First-principles data

compound; system; method; remark; result
single Nb atom on suspended 1H-MoS2 monolayer with three S-column vacancies surrounding a single ring; where it lands; r2SCAN+rVV10; this method missed its lab check; distance from the sheet's mid-plane 1.55 Å
one Cd atom on a free-standing pristine HfS2 monolayer with the octahedral 1T structure; at the transition state for passing through; r2SCAN+rVV10; -; "distance from the sheet's mid-plane 0.03 Å; Bader charge of Cd 0.72 e; shortest Cd-S distance 2.41 Å; shortest Cd-Hf distance 2.67 Å; deformation energy of the sheet 4.66 eV"
one Y atom on free-standing monolayer 1H-MoSe2 with a vacancy of one Mo and all its six Se neighbours; at the transition state for passing through; r2SCAN+rVV10; -; "distance from the sheet's mid-plane 0.62 Å; Bader charge of Y 1.77 e; Hirshfeld moment of Y 0.15 μB; net spin moment 3 μB; shortest Y-Se distance 2.99 Å; shortest Y-Mo distance 3.23 Å"
one Br atom on free-standing monolayer h-BN with a four-atom hole (one B and its three neighbours); where it lands; r2SCAN+rVV10; -; "distance from the sheet's mid-plane 1.99 Å; Bader charge of Br -0.57 e; magnetic moment in the PAW sphere of Br 0.12 μB; shortest distance from the guest Br to the sheet's B 2.07 Å; largest displacement of an atom of the sheet 0.49 Å; net spin moment 1 μB"
one Cr atom on free-standing pristine monolayer 1H-MoS2, at 2% biaxial tension; at the transition state for passing through; r2SCAN+rVV10; -; "distance from the sheet's mid-plane 0.68 Å; Bader charge of Cr 0.92 e; Hirshfeld moment of Cr 0.72 μB; net spin moment 0.0 μB; shortest Cr-S distance 2.17 Å; shortest Cr-Mo distance 2.21 Å"
isolated Re atom on substrate-free 1H-NbS2 single layer with a through-thickness S divacancy, one S atom missing from each face at the same lateral site; at the transition state for passing through; rev-vdW-DF2; -; "distance from the sheet's mid-plane 0.52 Å; Bader charge of Re -0.21 e; Hirshfeld moment of Re 0.00 μB; net spin moment 0.0 μB; shortest Re-Nb distance 2.41 Å; shortest Re-S distance 2.42 Å"
one Zr atom on a free-standing pristine PtS2 monolayer with the octahedral 1T structure; at the transition state for passing through; r2SCAN+rVV10; -; distance from the sheet's mid-plane 1.38 Å